Within HSE06, a neutral K interstitial in RbKAuP (Amm2) (32-atom cell, from the pure elements) (remark: doubtful: it includes the strain energy of another functional's geometry) is found to have an energy of formation of 2.44 eV. Within r2SCAN, a neutral vacancy on the Fe sublattice (next to 4 Fe and 4 Mn) in CoFe3Mn (I4mm, no. 107) (25-atom cell, from the pure elements) (remark: doubtful: it includes the strain energy of another functional's geometry) is found to have an energy of formation of 1.66 eV. A neutral Ru antisite on the Ga site (5-fold site) in Ga2NiRuLa (P4/nmm, no. 129) (30-atom cell, from the pure elements) was studied in HSE06 (remark: doubtful: it includes the strain energy of another functional's geometry), where its energy of formation equals 2.14 eV. Within WC, a neutral Mo self-interstitial in Pt2MoSi3 (Pmc21, no. 26) (24-atom cell, from the pure elements) (remark: doubtful: it includes the strain energy of another functional's geometry) is found to have an energy of formation of 4.14 eV. A neutral vacancy on the Te sublattice (4-fold site) in Sc3Te4 (Cmmm, no. 65) (28-atom cell, Sc-rich) was studied in PBEsol, where its energy of formation equals 1.26 eV. A neutral Sn self-interstitial in SnAuAg (F-43m, no. 216) (24-atom cell, from the pure elements) was studied in r²SCAN+SOC (remark: doubtful: it includes the strain energy of another functional's geometry), where its energy of formation equals 1.37 eV. Within PBEsol, a neutral vacancy on the Ni sublattice (next to 3 In, 5 Ni and 3 Sn) in SnIn2Ni6Sb (P-6m2, no. 187) (30-atom cell, from the pure elements) is found to have an energy of formation of 0.88 eV. A neutral vacancy on the Ti sublattice (site 3 of 3) in AlTaTi6C4 (P-6m2, no. 187) (48-atom cell, from the pure elements) was studied in PBEsol, where its energy of formation equals 8.02 eV. Within PBEsol, a neutral vacancy on the Y sublattice (site 2 of 3) in AlSc4Y3N8 (P2, no. 3) (32-atom cell, from the pure elements) (remark: doubtful) is found to have an energy of formation of 8.18 eV. Within r2SCAN, a neutral N interstitial defect in Al2AuPtCa (P4/nmm, no. 129) (30-atom cell, from the pure elements) is found to have an energy of formation of -0.01 eV. Within r²SCAN-L, a neutral vacancy on the Au sublattice in AuCa2Sr2 (C2/m, no. 12) (30-atom cell, from the pure elements) (remark: doubtful: it includes the strain energy of another functional's geometry) is found to have an energy of formation of 1.88 eV. Within PET-OMat-S (machine-learned potential), a neutral He interstitial defect in AlNiTa4 (P4/mcc, no. 124) (24-atom cell, from the pure elements) is found to have an energy of formation of 15.42 eV. Within r²SCAN+D4+SOC, a neutral vacancy on the Hg sublattice (next to 1 S and 3 Se) in ordered HgS0.25Se0.75 (Pmm2, no. 25) (32-atom cell, from the pure elements) (remark: doubtful: it includes the strain energy of another functional's geometry) is found to have an energy of formation of 2.16 eV. Within r2SCAN, a neutral vacancy on the Mg sublattice (11-fold site) in In2Mg4N (I41/amd, no. 141) (28-atom cell, from the pure elements) is found to have an energy of formation of 1.32 eV. Within optB88-vdW, a neutral vacancy on the Zr sublattice (13-fold site) in Bi2PdZr6 (P31m, no. 157) (27-atom cell, from the pure elements) (remark: doubtful: it includes the strain energy of another functional's geometry) is found to have an energy of formation of 1.90 eV. A neutral C interstitial defect in Al7Ni4Co3 (Pm, no. 6) (28-atom cell, from the pure elements) was studied in PBEsol, where its energy of formation equals 2.82 eV. A neutral Mg self-interstitial in Mg2OS (Pmmn, no. 59) (32-atom cell, from the pure elements) was studied in PBEsol, where its energy of formation equals 5.50 eV. A neutral vacancy on the S sublattice (site 3 of 3) in Pb7S5Se2 (I4/mmm, no. 139) (28-atom cell, from the pure elements) was studied in PET-MAD-S 1.6 (machine-learned potential), where its energy of formation equals 2.64 eV. Within r2SCAN, a neutral vacancy on the Y sublattice in VY6O12 (R-3, no. 148) (38-atom cell, from the pure elements) (remark: doubtful) is found to have an energy of formation of 13.42 eV. Within r2SCAN, a neutral Pd vacancy in a sheet of PdCl2 (36-atom cell, Pd-rich) is found to have an energy of formation of 2.33 eV. A neutral Ta vacancy in Ta3V3Rh2 (R32) (32-atom cell, from the pure elements) was studied in optB88-vdW (remark: doubtful: it includes the strain energy of another functional's geometry), where its energy of formation equals 3.20 eV. A neutral vacancy on the Al sublattice (next to 2 As and 2 P) in Al2B4PAs5 (Cm, no. 8) (36-atom cell, from the pure elements) was studied in HSE06 (remark: doubtful: it includes the strain energy of another functional's geometry), where its energy of formation equals 1.84 eV. Within MACE-MPA-0 (machine-learned potential), a neutral vacancy on the Mn sublattice in InFeMn2N (P4/mmm, no. 123) (30-atom cell, from the pure elements) is found to have an energy of formation of 0.75 eV. Within PET-OMat-S (machine-learned potential), a neutral vacancy on the In sublattice in InNbMg2 (P4/mmm, no. 123) (32-atom cell, from the pure elements) is found to have an energy of formation of 2.23 eV.